Calculated properties

r2SCAN+rVV10 gives Ta(NtBu)(NEt2)3 adsorbed on fluorinated monoclinic ZrO2(-111), with 18.0 F per nm² (molecularly adsorbed at 0.56 per nm²) (remark: not checked against measurements; the surface is metastable, as it has a lower form; a bond of the surface opens) an adsorption energy (negative if bound) of -1.68 eV.
RPBE-D3//r2SCAN+rVV10 gives atomic Cl adsorbed on a free monolayer of h-BN (0.74/nm² coverage) (remark: not checked against measurements) an adsorption energy (negative if bound) of -0.62 eV and an adsorption energy (against half a free Cl2 molecule) of 0.68 eV.
r2SCAN+rVV10 predicts that Hf(NEt2)4 adsorbed on amorphous SiO2 with 4.1 OH per nm² (molecularly adsorbed at 0.34 per nm²) (remark: this method missed its lab check; one small patch, and a learned potential made the glass; the surface is metastable, as it has a lower form; at best metastable, as a reacted form is lower in r2SCAN+rVV10) has an adsorption energy (negative if bound) of -1.37 eV.
RPBE-D3//r2SCAN+rVV10 predicts that the O3/wurtzite ZnO(10-10) adsorption system, fluorinated surface with 11.9 fluorine atoms/nm² (molecularly adsorbed at 0.75 per nm²) (remark: not checked against measurements; the surface is metastable, as it has a lower form) has an adsorption energy (negative if bound) of -0.22 eV.
rev-vdW-DF2 gives Mo(PhEt)2 adsorbed on Mo(321) (PhEt: ethylbenzene) (remark: this method missed its lab check) an adsorption energy (negative if bound) of -5.75 eV and a formation energy (against Mo(s), CH4(g) and H2(g)) of 10.59 eV.
rev-vdW-DF2 gives adsorbed cyclo[C(CH2CH3)CH2CH2CH2CH] on the Ru/Si-terminated CsCl-type RuSi(110) surface (remark: this method missed its lab check) an adsorption energy (negative if bound) of -0.93 eV and a formation energy (against CH4(g) and H2(g)) of 4.95 eV.
RPBE-D3//r2SCAN+rVV10 gives atomic nitrogen on an amorphous Al2O3 surface with 7.2 OH groups per nm² (0.90/nm² coverage) (remark: not checked against measurements; one small patch, and a learned potential made the glass; the surface is metastable, as it has a lower form; at best metastable, as a reacted form is lower in r2SCAN+rVV10; a bond of the surface opens) an adsorption energy (negative if bound) of -1.14 eV and an adsorption energy (against half a free N2 molecule) of 3.92 eV.
RPBE//rev-vdW-DF2 predicts that Hdmap adsorbed on Ni(111) (Hdmap: 1-dimethylamino-2-propanol) (remark: the same calculation in rev-vdW-DF2 missed its lab check) has an adsorption energy (negative if bound) of 0.40 eV and a formation energy (against CH4(g), H2O(g), NH3(g) and H2(g)) of 6.03 eV.
vdW-DF2 gives adsorbed H2S on clean RuO2(110) (molecularly adsorbed at 0.85 per nm²) (remark: the same calculation in r2SCAN+rVV10 missed its lab check; at best metastable, as a reacted form is lower in r2SCAN+rVV10) an adsorption energy (negative if bound) of -1.11 eV.
rev-vdW-DF2 predicts that MoH2Cp2 adsorbed on Si-terminated Mo3Si(110) (remark: this method missed its lab check) has an adsorption energy (negative if bound) of -1.43 eV and a formation energy (against Mo(s), CH4(g) and H2(g)) of 10.36 eV.
rev-vdW-DF2 gives SiI3N(CH3)2 adsorbed on Si-terminated TaSi2(10-12) (remark: this method missed its lab check) an adsorption energy (negative if bound) of -0.95 eV and a formation energy (against CH4(g), NH3(g), SiH4(g), HI(g) and H2(g)) of -1.61 eV.
RPBE-D3//r2SCAN+rVV10 gives SiH3(NMe2) adsorbed on bare AlN(10-10) (coverage 1.08 per nm², intact) (remark: not checked against measurements; at best metastable, as a reacted form is lower in r2SCAN+rVV10) an adsorption energy (negative if bound) of -2.00 eV.
rev-vdW-DF2 gives Rh(acac)(CO)2* on the Rh(111) surface (acac: acetylacetonate) (remark: this method missed its lab check) an adsorption energy (negative if bound) of -3.27 eV and a formation energy (against Rh(s), CH4(g), H2O(g) and H2(g)) of 6.46 eV.
rev-vdW-DF2//r2SCAN+rVV10 gives Pt(MeCp)Me3 adsorbed on hydroxylated anatase TiO2(001), with 4.7 terminal OH per nm² (molecularly adsorbed at 0.78 per nm²) (remark: not checked against measurements; the real surface's reconstruction is left out) an adsorption energy (negative if bound) of -0.65 eV.
rev-vdW-DF2//r2SCAN+rVV10 gives Ru(EtCp)2 adsorbed on β-Si3N4(0001) with 6.0 NH2 and 6.0 NH per nm² (coverage 0.67 per nm², intact) (remark: not checked against measurements) an adsorption energy (negative if bound) of -0.68 eV.
RPBE//rev-vdW-DF2 gives Al/Ir-terminated IrAl(110) with adsorbed HCl (remark: the same calculation in rev-vdW-DF2 missed its lab check) an adsorption energy (negative if bound) of -0.02 eV.